When InN (P63mc) with Se on 6.25% of the N sites (2.0×10²¹ cm⁻³) (periodic array of neutral dopants, at the undoped r2SCAN lattice, no spin-orbit coupling) is calculated with HSE06 on r2SCAN geometries (remark: not checked against measurements), the band velocity at the Fermi surface normalized to the undoped band's (corrected for the dopant array's band folding) is 1.01, the spectral weight of the unfolded band at the Fermi surface is 89 %, the Se-derived fraction of the band at the Fermi level E$_F$ is 1.6 % and the replaced-atom character of the undoped band at the Fermi surface is 3.8 %.

We ran HSE06 on r2SCAN geometries on cubic SrTiO3 (Pm-3m) with H on 4.17% of the O sites (2.1×10²¹ cm⁻³) (periodic array of neutral dopants, at the undoped r2SCAN lattice, no spin-orbit coupling) (remark: not checked against measurements) and found that its band velocity at the Fermi surface normalized to the undoped band's (corrected for the dopant array's band folding) is 0.83, its spectral weight of the unfolded band at the Fermi surface is 96 %, its H-derived fraction of the band at the Fermi level E$_F$ is 0.0 % and its replaced-atom character of the undoped band at the Fermi surface is 0.1 %.

We ran TASK on r2SCAN geometries on Zr_Sn-doped Zn$_2$SnO$_4$ (P$_{4122}$) at 6.25% Sn-site occupancy, 7.7×10²⁰ cm⁻³ (periodic charge-neutral doping, pristine r2SCAN lattice constants, SOC not included) (remark: not checked against measurements) and found that its CB velocity ratio (doped/undoped, corrected for zone folding, at the E$_F$ expected for 1 e⁻ per dopant) is 1, its spectral weight of the unfolded conduction band at the hypothetical E$_F$ for n = N$_{dopant}$ is 97 %, its zirconium admixture in the conduction band at the level reached if each dopant gave one electron is 0.2 % and its conduction-band character from the original atom on the dopant site before substitution, at the one-electron-per-dopant Fermi level is 1.5 %.

When AlAs (F-43m) with C replacing 3.12% of the Al atoms (6.8×10²⁰ cm⁻³) (periodic charge-neutral doping, pristine r2SCAN lattice constants, SOC not included) is calculated with DFT (r2SCAN) (remark: not checked against measurements), the CB velocity ratio (doped/undoped, corrected for zone folding, at the E$_F$ expected for 1 e⁻ per dopant) is 0.77, the spectral weight of the unfolded conduction band at the hypothetical E$_F$ for n = N$_{dopant}$ is 62 %, the carbon admixture in the conduction band at the level reached if each dopant gave one electron is 14 % and the conduction-band character from the original atom on the dopant site before substitution, at the one-electron-per-dopant Fermi level is 1.8 %.